Task: estimate the HSE06 result for interstitial H near the interface of SiO2 on Si(001) (0.5 Å into the Si from interface 1, bonded to 1 O at charge +1, bonded to 1 Si at charge -1) (remark: one site in one model).
Answer: net spin moment (charge state 0) 1 μB, length of the H atom's shortest bond, to Si (charge state 0) 1.487 Å, intrinsic atomic orbital (IAO) charge of the H atom (charge state 0) -0.08 e and largest Hirshfeld spin of one atom, on Si (charge state 0) 0.48 μB

Q: What does HSE06 give for N vacancy close to the GaN(11̄00)/SiO₂ interface (interface 1, 3.3 Å into GaN, 4×Ga coordination) (remark: one site in one model)?
A: The net spin moment (charge state +2) is 1 μB, the shortest distance across the vacancy, Ga-Ga (charge state +2) is 3.34 Å and the largest Hirshfeld spin of one atom, on Ga (charge state +2) is 0.18 μB.

Q: What does HSE06 give for an O vacancy near the interface of SiO2 on Si3N4 (model 2) (site in the amorphous SiO₂ film, 3.2 Å off interface 1, CN = 2 (Si)) (remark: one site in one model)?
A: The net spin moment (charge state -1) is 1 μB, the shortest distance across the vacancy, Si-Si (charge state -1) is 2.64 Å and the largest Hirshfeld spin of one atom, on Si (charge state -1) is 0.43 μB.

Q: What does HSE06 give for interstitial oxygen near the interfaces of SiO₂ with the two polar faces of 4H-SiC (model 3) (0.7 Å into the amorphous SiO2 from interface 1, the Si face, (0001), of 4H-SiC against SiO2, bonded to 1 C + 1 Si at charge +2, bonded to 2 Si at charge -2) (remark: one site in one model)?
A: The net spin moment (charge state 0) is 0.00 μB, the length of the O atom's shortest bond, to C (charge state 0) is 1.413 Å and the intrinsic atomic orbital (IAO) charge of the O atom (charge state 0) is -0.60 e.

Q: What does HSE06 give for a Si dangling bond (backed by three Si) with B in place of the Si near the interface of SiO2 on Si0.75Ge0.25(001) strained to Si (0.8 Å into the Si0.75Ge0.25 from interface 2) (remark: one site in one model)?
A: The net spin moment (charge state 0) is 0.00 μB, the length of the B atom's shortest bond, to Si (charge state 0) is 2.049 Å and the intrinsic atomic orbital (IAO) charge of the B atom (charge state 0) is -0.40 e.

Q: What does HSE06 give for boron interstitial near the heterointerface of an amorphous SiO₂ film on amorphous InGaZnO₄ (host a-SiO₂, depth from interface 2: 0.6 Å, bonded neighbors: 3 O at q = +3, 3 O at q = +1) (remark: one site in one model)?
A: The net spin moment (charge state +2) is 1 μB, the length of the B atom's shortest bond, to O (charge state +2) is 1.321 Å, the intrinsic atomic orbital (IAO) charge of the B atom (charge state +2) is 0.38 e and the largest Hirshfeld spin of one atom, on B (charge state +2) is 0.53 μB.

Q: What does HSE06 give for an O vacancy near the interface of orthorhombic HfO₂(100) on amorphous SiO₂ (site in the amorphous SiO₂ film, 2.1 Å off interface 2, CN = 2 (Si)) (remark: one site in one model)?
A: The net spin moment (charge state +2) is 0.00 μB and the shortest distance across the vacancy, Si-Si (charge state +2) is 3.91 Å.

Task: estimate the HSE06 result for Zn substituted for the threefold-coordinated Al of a dangling bond backed by three N, near the interface of Si₃N₄ with the polar faces of Al₀.₂₅Ga₀.₇₅N (0.7 Å from interface 1 on the Al₀.₂₅Ga₀.₇₅N side, metal-face Al₀.₂₅Ga₀.₇₅N(0001) in contact with Si₃N₄) (remark: one site in one model).
Answer: net spin moment (charge state -2) 0.00 μB, length of the Zn atom's shortest bond, to N (charge state -2) 2.112 Å and intrinsic atomic orbital (IAO) charge of the Zn atom (charge state -2) 1.10 e

Task: estimate the HSE06 result for O vacancy close to the Si(001)/Al₂O₃ interface (interface 2 between the lower (001) face of Si and amorphous Al₂O₃, 5.3 Å into the Al₂O₃, 3 Al nearest neighbours) (remark: one site in one model).
Answer: net spin moment (charge state +1) 1 μB, shortest distance across the vacancy, Al-Al (charge state +1) 3.35 Å and largest Hirshfeld spin of one atom, on Al (charge state +1) 0.58 μB

Q: What does HSE06 give for a vacant indium site near the boundary between the Al₂O₃ overlayer and arsenic-terminated In₀.₅Ga₀.₅As(001) (d = 5.4 Å from interface 2 into In₀.₅Ga₀.₅As, bottom As-terminated (001) face of In₀.₅Ga₀.₅As facing Al₂O₃, 4-fold As coordination) (remark: one site in one model)?
A: The net spin moment (charge state -1) is 0.00 μB and the shortest distance across the vacancy, As-As (charge state -1) is 3.57 Å.

Q: What does HSE06 give for Al vacancy close to the Al₀.₂₅Ga₀.₇₅N(0001)/Al₂O₃ interface (interface 1: Ga-polar Al₀.₂₅Ga₀.₇₅N(0001) against Al₂O₃, site 6.0 Å into Al₀.₂₅Ga₀.₇₅N with 4 N neighbours) (remark: one site in one model; the defect moves or rebonds away from this site)?
A: The net spin moment (charge state +2) is 1 μB, the shortest distance across the vacancy, N-N (charge state +2) is 1.43 Å and the largest Hirshfeld spin of one atom, on N (charge state +2) is 0.59 μB.

Q: What does HSE06+D3(BJ) give for V_S + N near the interface of amorphous Al₂O₃ on single-layer MoS₂ (distance to interface 1 = 1.5 Å, in 1L-MoS₂) (remark: one site in one model)?
A: The net spin moment (charge state 0) is 1 μB, the length of the N atom's shortest bond, to Mo (charge state 0) is 1.990 Å, the intrinsic atomic orbital (IAO) charge of the N atom (charge state 0) is -0.61 e and the largest Hirshfeld spin of one atom, on N (charge state 0) is 0.33 μB.

Task: estimate the HSE06 result for Ge on Ga's site with added H near the interface of Si3N4 on the polar faces of GaN (at a depth of 3.2 Å in GaN, measured from interface 1 between its Ga face (0001) and Si₃N₄) (remark: one site in one model; the passivant doesn't stay bonded at the defect).
Answer: net spin moment (charge state +2) 0.00 μB

Task: estimate the HSE06 result for interstitial O near the interface of amorphous Al2O3 on amorphous InGaZnO4 (1.5 Å into the amorphous InGaZnO4 from interface 2, bonded to 1 In + 2 O at charge +2, bonded to 1 Al + 1 Ga + 1 In + 1 Zn at charge -2) (remark: one site in one model).
Answer: net spin moment (charge state 0) 0.00 μB, length of the O atom's shortest bond, to O (charge state 0) 1.456 Å and intrinsic atomic orbital (IAO) charge of the O atom (charge state 0) -0.56 e